AlCl3 adsorbed on hydroxylated hexagonal La2O3(0001), with 10.0 OH per nm², coverage 0.83 per nm², intact | RPA+rSE@PBEsol//r2SCAN+rVV10 (remark: not checked against measurements; partly dissociated, with a bond stretched by over 18%; one of several forms of this termination; counts from the monomer, though the vapour can be largely dimers; the surface is metastable, as it has a lower form; a bond of the surface opens) | adsorption energy, negative when adsorption is favourable: -3.91 eV
Nb(110) with a terrace Cl coverage of 3.3 nm⁻², etch step *NbO + *Cl → NbOCl(g) (the Nb is an adatom, and takes Cl from the terrace), periodic surface cell, 1.23 nm² in area | RPBE//r2SCAN+rVV10 (remark: not checked against measurements; the open-shell product is less sure) | E$_{des}$ of the gaseous product: 3.72 eV | desorption energy of the gaseous product from its lowest adsorbed form found: 4.06 eV
gas-phase dissociative ionization e⁻ + SiMe2(nBu) → SiMe(nBu) + CH3⁺ + 2 e⁻ | B2GP-PLYP-D3(BJ)//ωB97X-D3(BJ) (remark: not checked against measurements) | thermochemical onset at 0 K: 12.49 eV
an O vacancy in amorphous In-Ga-Zn oxide (In:Ga:Zn = 1:4:1), 174-atom sample no. 7 | DFT-HSE06 (remark: a learned potential made the glass; not checked against measurements; the RPA puts such levels lower in energy) | depth of the thermodynamic transition level ε(+2/0) below the CBM, using the most stable site for each charge: 0.06 eV
gaseous BF2(OH), name: difluoro(hydroxy)borane | ωB97M-V without VV10//ωB97X-D3(BJ) | μ$_{tot}$: 1.95 D
Ti$_2$Rh (I4/mmm, tetragonal), grain-boundary-free, perfectly rough surfaces (p = 0), orientationally averaged | r2SCAN+SOC + a Boltzmann size-effect model (remark: not checked against measurements; its bulk resistivity comes from a calculation that missed its lab check) | thin-film resistivity at 295 K and 5 nm thickness: 25.4 μΩ·cm | thin-film resistivity at 295 K and 10 nm thickness: 18.3 μΩ·cm | thin-film resistivity at 295 K and 20 nm thickness: 14.4 μΩ·cm | thin-film resistivity at 295 K and 50 nm thickness: 12.0 μΩ·cm
TiSi2 (Fddd), C54 structure, axes b < a < c, in tension along [101], other stresses relaxed | RPBE | σ$_{true}$ at 1% tensile strain: 1.95 GPa | σ$_{true}$ at 2.5% tensile strain: 4.80 GPa | σ$_{true}$ at 5% tensile strain: 9.29 GPa | σ$_{true}$ at 7.5% tensile strain: 13.4 GPa | σ$_{true}$ at 10% tensile strain: 16.7 GPa | σ$_{true}$ at 12.5% tensile strain: 19.0 GPa
glassy GaF$_3$, reaction Ga* + 3 F* + Hhfac(g) → Ga vacancy + GaF2(hfac)(g) + HF(g) at a top Ga atom (originally bonded to 5 F), periodic surface cell, 1.39 nm² in area | r2SCAN+rVV10 (remark: this method missed its lab check on which materials etch; one site of one small amorphous model) | overall reaction energy per atom removed: 2.25 eV
hydroxyl-covered monoclinic HfO$_2$(-111) with OH densities of 2.3 nm⁻² (terminal) and 2.3 nm⁻² (bridging), F atom (bonded to Cl, and to Hf of the surface) of intact adsorbed ClF3, 0.76 nm⁻² coverage | r2SCAN ΔSCF on r2SCAN+rVV10 geometries (remark: not checked against measurements; partly dissociated, with a bond stretched by over 18%; at best metastable, as a reacted form is lower; less sure, as electrons probably drifted into a level that the hole pulls down) | F 1s core-level binding energy shift ΔE$_B$ referenced to F in the 1.71 Å F–Cl bond of the free ClF$_3$ molecule: -1.44 eV | final-state (screening) part of the F 1s shift (relative to F bonded to Cl in gaseous ClF3, 1.71 Å from its heavy neighbour): -2.34 eV
gaseous Sb(CF3)Cl2⁺, doublet, cation of: dichloro(trifluoromethyl)antimony | ωB97X-D3(BJ) | charge on the Sb atom from Hirshfeld population analysis (HPA): 0.68 e | Hirshfeld charge of the trifluoromethyl group: 0.32 e | q$_{Hirshfeld}$ per Cl atom: 0.00 e | Sb Hirshfeld spin population: 0.29 | Hirshfeld-integrated spin density ρ$_s$ on the trifluoromethyl group: 0.57 | Hirshfeld ρ$_s$ per Cl atom: 0.07
amorphous InGaZnO4 of low density (4.75 g/cm³), In atom (with a share of the trapped electrons; neighbours O at 2.10, 2.14, 2.33 and 2.48 Å; nearest metal Zn at 2.66 Å; 2.98 Å from the defect) at interstitial H (charge -1; as a hydroxyl; nearest metals Zn at 2.5 Å, In at 2.6 Å, Zn at 2.6 Å, In at 3.0 Å and Zn at 3.0 Å) | LAK ΔSCF on r2SCAN geometries (remark: not checked against measurements; a learned potential made the glass; it may ionize in a larger cell; metals trap two of the electrons, and in HSE06 such forms are almost never as stable as charge +1; without the cell's charged background, about 0.2 eV higher per unit of positive charge) | In 3d chemical shift in binding energy, referenced to the average of all In sites in the defect-free film: -0.88 eV
lone iron atom on a free-standing one-layer 1T-PtSe$_2$ membrane with two Se vacancies, one in each face and as near each other as possible | HSE06+rVV10 on r2SCAN+rVV10 geometries (remark: the same calculation in r2SCAN+rVV10 missed its lab check) | E$_{bind}$ at the most favourable binding site, free-atom reference, positive when bound: 4.26 eV | transition-state energy for penetration relative to the free atom: -3.26 eV | most favorable site energy, adatom on the perfect sheet as reference: -2.76 eV | energy at the through-sheet saddle point with respect to an adatom on the defect-free sheet: -1.77 eV